DFT results

non-crystalline In–Ga–Zn oxide with [In]:[Ga]:[Zn] = 10:1:1, In atom (bonded to 6 O; 3.71 Å from the defect) at interstitial H (charge -1; as H on metal; nearest metals In at 1.8 Å, Ga at 2.3 Å, In at 2.9 Å, In at 2.9 Å and In at 3.7 Å) by r2SCAN (remark: not checked against measurements; a learned potential made the glass; usually not the lowest form at this charge; without the cell's charged background, about 0.2 eV higher per unit of positive charge; with the core hole its sign may differ) -> ΔEB(In 1s, initial state) with respect to the pristine-film In average -0.69 eV, ΔEB(In 1s, initial state) with respect to the same site in the defect-free cell -0.11 eV
substitutional tantalum on an zirconium site in a-Ni50Zr50, mean over sites by RPBE on r²SCAN geometries (remark: not checked against measurements; a learned potential made the glass; only 1 site gave a value; sites were chosen for an easy hop of the host's atom) -> energy gained on bringing a Zr vacancy from far away to a neighbouring site -0.10 eV, barrier to jump into a neighbouring Zr vacancy 0.62 eV
Sn_6 cluster on α-cristobalite SiO2(101) (2.4 OSiMe3/nm², 2.4 OH/nm²), lowest form found, unreacted with the surface by PBEsol (remark: the same calculation in r2SCAN+rVV10 missed its lab check; may include a change of the surface itself) -> energy required to break up into separate 3- and 3-atom clusters on the surface 4.98 eV
extra oxygen atom in an interstitial position near the SiO2/SiC(11-20) boundary (4H polytype), 1.7 Å into the amorphous SiO2 from interface 1, bonded to 1 O + 1 Si at charge 0, bonded to 2 Si at charge -2 by HISS (remark: one site in one model; shallow levels aren't counted; its rebonding leaves an atom further out short of a bond; its depth differs with its charge) -> stable charge state q at EF = EV (4H-SiC) 0.00 e, stable charge state for EF at the 4H-SiC conduction band minimum -2 e
amorphous ternary oxide containing indium and gallium in a mole ratio of 3 to 1, O atom (bonded to 2 In and 2 Ga; 2.71 Å from the defect) at interstitial H (charge -1; as H on metal; nearest metals Ga at 1.6 Å, In at 2.3 Å, In at 3.0 Å, Ga at 3.4 Å and In at 3.5 Å) by r2SCAN (remark: not checked against measurements; a learned potential made the glass; usually not the lowest form at this charge; includes a lasting rearrangement of the glass; without the cell's charged background, about 0.2 eV higher per unit of positive charge; with the core hole its sign may differ) -> ΔEB(O 1s, initial state) with respect to the pristine-film O average 0.34 eV, ΔEB(O 1s, initial state) with respect to the same site in the defect-free cell 0.09 eV
alpha-Al2O3 in R-3c, No. 167, C(Al)–La(Al), charge -1, atom: C with 2 O at 1.36 to 1.38 Å and 1 La at 2.93 Å, part of the defect by PBEsol ΔSCF on r²SCAN geometries (remark: such values missed their lab check; less sure, as charge may have moved towards the hole) -> C 1s core-level shift with respect to C_Al in the +1 charge state -4.74 eV
clean Ta(110), ordered monolayer of the sulfonic acid C6H6O3S (R-SO3H → RSO3* + ½ H2, R = phenyl), 3.72 molecules per nm², 2 per cell by rev-vdW-DF2 (remark: this kind of calculation missed its lab check; such changes were mostly too negative; a ring has leant over, and binds through its carbons) -> change in work function after coating (Δφ) -0.09 eV
AlSb (F-43m) at a substitutional Ge doping level of 2.7×10²⁰ cm⁻³ (Sb-site dopant fraction x = 1.56%), periodic array of neutral dopants, at the undoped r2SCAN+rVV10 lattice, no spin-orbit coupling by LAK on r²SCAN geometries (remark: the same calculation in HSE06 missed its lab check) -> theoretical Δ(EC − EV) of the pristine host with the same density p of jellium-compensated holes 0.007 eV, optical effective mass for the same hole doping modelled by a uniform neutralising background instead of dopants 0.406 m_0, unscreened plasma frequency ħω_p (undoped host, same hole density, compensating jellium) 0.954 eV
amorphous ternary oxide containing gallium and zinc in a mole ratio of 2 to 1, O atom (bonded to 3 Ga and 1 Zn; 2.95 Å from the defect) at interstitial H (charge -1; as H on metal; nearest metals Ga at 1.5 Å, Zn at 2.4 Å, Ga at 2.5 Å, Ga at 2.9 Å and Ga at 3.3 Å) by r2SCAN (remark: such values missed their lab check; a learned potential made the glass; usually not the lowest form at this charge) -> C_Q(¹⁷O) -2.76 MHz, quadrupolar asymmetry 0.63
Sc-doped polar orthorhombic HfO2 (Pca2₁) with Sc on 6.25% of cation sites and charge-compensating vacancies on 1.56% of O sites, (111) film at -1% biaxial strain, one quasi-random Hf30Sc2O63 cell, lowest unconstrained path found for polarization reversal in 32 formula units by HSE06 on r²SCAN+rVV10 geometries (remark: not checked against measurements) -> barrier height for polarization switching 25.4 meV per formula unit
wurtzite ZnO, Ag(Zn)–Vac(O), net spin 1 μB at charge 0 and 0 μB at charge -1 by r2SCAN (remark: one charge is never the lowest (negative U); such barriers missed their lab check, and real ones can be far lower) -> classical e⁻ capture barrier (CCD curve crossing, q_initial = 0) 0.00 eV, ΔEb for e⁻ capture (Marcus), initial charge state 0 0.00 eV, Marcus barrier for hole capture in charge state -1 0.01 eV
ZrSiO4 in I41/amd, vacancy of O next to a vacancy of O, charge +1, spin 1/2, about C2v symmetry, nucleus: Zr with 6 O at 2.11 to 2.23 Å, 2.95 Å from the atom with the most spin by r²SCAN on HSE06 geometries (remark: hardly checked against measurements for such a metal; the orbital term is left out, and may be large; the isotropic part lacks core polarization; in a test radical the isotropic part was over 25% off the all-electron value) -> ⁹¹Zr dipolar hyperfine term T (A∥ = a_iso + 2T) -4.02 MHz